Calculated properties

We ran HSE06 hybrid DFT on polar orthorhombic (Pca21) ZrO2 with Sc on 6.25% of the cation sites, compensating vacancies on 1.56% of the O sites and uncompensated vacancies on 3.12% of the O sites (stress-free, one quasi-random Zr30Sc2O61 cell, single domain, axis 1 the long one and 3 along the polarization as counted from fluorite) (remark: not checked against measurements) and found that its elastic stiffness C11 is 331 GPa, its elastic stiffness C22 is 379 GPa, its elastic stiffness C33 is 376 GPa, its elastic stiffness C23 is 127 GPa, its elastic stiffness C13 is 101 GPa and its elastic stiffness C12 is 131 GPa.
When the 102 O atoms in a-In–Ga–Zn–O with cation ratio In:Ga:Zn = 2:3:1 (quenched structure 1, no defects) is calculated with r2SCAN with semicore states (remark: such values missed their lab check; a learned potential made the glass), the average magnitude of the ¹⁷O quadrupole coupling constant C_Q over all O atoms is 4.25 MHz, the average magnitude of C_Q(¹⁷O) for the 66 O atoms bonded to 3 metals is 4.95 MHz and the average magnitude of C_Q(¹⁷O) for the 35 O atoms bonded to 4 metals is 2.88 MHz.
When an O atom (bonded to 4 Zn; 3.01 Å from the defect) at an O vacancy (charge +2; the missing O was bonded to 3 In and 1 Zn; nearest metals In at 2.2 Å, In at 2.4 Å, Zn at 2.5 Å, In at 2.5 Å and Zn at 3.1 Å) in amorphous InGaZnO4 is calculated with LAK on r2SCAN geometries (remark: such values missed their lab check; a learned potential made the glass), the electric quadrupole coupling constant C_Q of the O-17 nucleus is 3.04 MHz.
When the point defect P_Si in β-Si₃N₄ (charge +1, atom: N with 1 P at 1.65 Å and 2 Si at 1.78 Å, 1.7 Å from the defect) is calculated with PBEsol ΔSCF on r2SCAN geometries (remark: such values missed their lab check), the nitrogen 1s core-electron binding energy minus its value at the same site in the defect-free lattice is 1.37 eV and the ΔE_B(N 1s) relative to the perfect-crystal N site average is 1.08 eV.
We ran r2SCAN on r2SCAN+rVV10 geometries on an O atom (in C9H17N2O3Zr; bonded to O and C; one of 2 alike) of the adsorbed product of the step O-Zr(C5H5)(NMe2)2* + O3 → O-Zr(NMe2)2(C5H5O3)* (earlier: ZrCp(NMe2)3 binds at O-H and loses NMe2 as HNMe2) on hydroxylated m-ZrO₂(1̄11) at a bridging OH coverage of 4.5 nm⁻² (adsorption density 0.75 nm⁻²) (remark: the product may have lower forms) and found that its net Bader charge of the oxygen atom in the ground state is -0.53 e.
When the reaction cyclo[CH2CH2CHCHCH]* → CpH* + H* on Al-terminated γ-TiAl(110) is calculated with harmonic transition-state theory on RPBE//rev-vdW-DF2, the log10 of the forward rate coefficient in s⁻¹ at 200 °C is 3.1, the log10 of the forward rate coefficient in s⁻¹ at 300 °C is 4.8, the log10 of the forward rate coefficient in s⁻¹ at 400 °C is 6.0 and the base-10 logarithm of the per-site reverse rate constant in s⁻¹ at 300 °C and unit coverages is 5.1.
When an O atom (in C2H3O2; bonded to C, and to Al of the surface) of reacted acetic acid (split into C2H3O2 (on Al) and H (on O)) on bare α-Al₂O₃ (0001) substrate (adsorption density 0.73 nm⁻²) is calculated with r2SCAN+rVV10 (remark: other products may be lower), the d_O-C is 1.30 Å, the adsorbate–surface O–Al bond length is 1.79 Å and the vertical distance above the highest heavy atom of the adsorbate-free surface is 2.2 Å.
We ran rev-vdW-DF2//r2SCAN+rVV10 on the etch step (*O)(*Si)(*SiH)SiH + HCl(g) → (*O)(*Si)SiHCl + *SiH2 (HCl breaking the Si-Si dimer bond; O inserted in one of its back bonds) on Si(100)-(2×1) surface with every surface dimer terminated by one H per atom (cell area 1.18 nm²) (remark: not checked against measurements) and found that its binding energy of the reactant on the surface before reaction (negative if bound) is -0.30 eV and its E(product) − E(separated reactants) is -1.18 eV.
We ran PBE0-D3(BJ) on the gas-phase reaction Sn(NEt2)4 → Sn(NHEt)(NEt2)3 + C2H4 (remark: not checked against measurements) and found that its ΔH‡ (298 K), one step is 252.0 kJ/mol and its molar entropy of activation for one step at 298 K and 1 bar is 1 J/(mol K).
We ran harmonic transition-state theory on rev-vdW-DF2 on the reaction TiCpCl3* + Al(CH3)3* → Al(CH3)3Cl* + TiCpCl2* on Al-terminated Al3Ti(110) (remark: this method missed its lab check on barriers; only an estimate, as no saddle converged) and found that its log10(k_f/s⁻¹) at 200 °C, per site at unit coverages is 5.9, its log10(k_f/s⁻¹) at 300 °C, per site at unit coverages is 7.1, its log10(k_f/s⁻¹) at 400 °C, per site at unit coverages is 7.9 and its base-10 logarithm of the per-site reverse rate constant in s⁻¹ at 300 °C and unit coverages is 2.0.
We ran HSE06 on r2SCAN geometries on an In atom (bonded to 4 O and 1 H; to 5 O without the defect; 1.97 Å from the defect) at an O vacancy holding one H (charge +1; as H on metal; the missing O was bonded to 2 In and 2 Zn; nearest metals Zn at 1.8 Å, In at 2.2 Å, Zn at 2.6 Å, In at 3.1 Å and Ga at 3.1 Å) in amorphous In-Ga-Zn oxide (In:Ga:Zn = 3:1:1) (remark: such values missed their lab check, which had only other elements; a learned potential made the glass) and found that its ¹¹⁵In NMR quadrupolar coupling parameter C_Q is 395 MHz.
When the gas-phase DEA pathway from (CF₃CO)₂O to the fragment anion CF₃CO⁻ and its neutral counterpart CF₃CO₂ (parent molecule: trifluoroacetic anhydride) is calculated with ωB97M-V//ωB97X-D3(BJ) (remark: not checked against measurements), the thermochemical threshold E_th(0 K) is 2.33 eV.
We ran B2GP-PLYP-D3(BJ)//ωB97X-D3(BJ) on the gas-phase dissociative electron attachment e⁻ + SnCl2(NEtMe) → SnCl(NEtMe)⁻ + Cl (remark: not checked against measurements) and found that its thermochemical threshold E_th(0 K) is 1.33 eV.
When the reaction SiH₂(SiH₃)-SiH₃ + HF₂⁻ (Si-Si cleavage, aqueous, Si cluster model) (with 3 extra explicit water molecules and 1 M etchant, via an associative route) is calculated with DLPNO-CCSD(T)/CBS//B3LYP-D4 plus ωB97M-V/SMD solvation (remark: this method missed its lab check), the relative free energy of the product complex (PC) at 25 °C, with the sum of the isolated reactants set to zero is -54.6 kJ/mol.
We ran transition-state theory on r2SCAN+rVV10 (no better than guessing on published processes) on the initial uptake of Mo(CO)6 after the inhibitor N,N-dimethylaniline (100 Pa; a full layer wherever it stays) on bare W(110) against amorphous Si₃N₄ having 4.3 NH₂ and 4.3 NH sites per nm² (at 10 Pa precursor) (remark: this method missed its lab check on sticking probabilities; first steps on ideal surfaces, not a film's selectivity; one patch of a glass that a learned potential made; the slab has a lower form; this approach missed its lab check on selectivity; uptake on W(110) may be too low) and found that its log10 of the ratio of the uptake rate on W(110) to that on Si₃N₄ at 150 °C is 6.2, its log10 of the ratio of the uptake rate on W(110) to that on Si₃N₄ at 250 °C is 4.6 and its log10 of the ratio of the uptake rate on W(110) to that on Si₃N₄ at 350 °C is 3.5.
We ran optB88-vdW//rev-vdW-DF2 on the reaction CH2C(O)CHCO* → CH2C(CH)O* + CO* on Ru(0001) (remark: the same calculation in rev-vdW-DF2 missed its lab check) and found that its energy barrier for the surface reaction from the adsorbed initial state is 0.96 eV.